Simulation summary

| Compound | Symmetry | Functional | Cell parameter a [angstrom] | measured |
|---|---|---|---|---|
| rocksalt ClNa | Fm-3m | r2SCAN | 5.619 | a = 5.64 Å |